Calculated properties

Cu3SnI6 (space group P312) by r²SCAN+rVV10 -> E_form -0.27 eV per atom
Ti3Eu2Na2O10 (space group #139) by DFT-r2SCAN -> total magnetic moment per atom 0.71 μ_B/atom
magnesium molybdate (MgMoO4) (space group #152) by r²SCAN+U -> crystal density 2.58 g/cc, ΔE vs. competing phases 71 meV per atom
Na2ZnSe2 (space group Ibam) by r²SCAN+rVV10 -> volume 23.1 Å³/atom
Ni3Zr (space group #59) by DFT-PBE -> total magnetic moment per atom 0.00 μ_B/atom
Ba3I5Cl (space group P21/m) by DFT-PBE -> E_form -1.93 eV per atom
BaPbSiO6Se (space group #1) by DFT-r2SCAN -> volume 16.4 Å³/atom
MgRh2B2 (space group Fddd) by DFT-r2SCAN -> crystal density 6.26 g/cc, ΔE vs. competing phases 63 meV per atom, cohesion energy 5.42 eV per atom, density of states at the Fermi level 0.06 per eV per atom
Mo2CaO4 (space group #227) by r²SCAN+U -> crystal density 5.15 g/cc, ΔE vs. competing phases 14 meV per atom
WMoSe2I2 (space group Imm2) by DFT-r2SCAN -> total magnetic moment per atom 0.00 μ_B/atom
orthorhombic perovskite calcium manganese oxide by DFT-PBE -> crystal density 4.52 g/cc, ΔE vs. competing phases 23 meV per atom, cohesion energy 5.33 eV per atom
Fe2KCs2S4 (space group #12) by DFT-r2SCAN -> volume 30.3 Å³/atom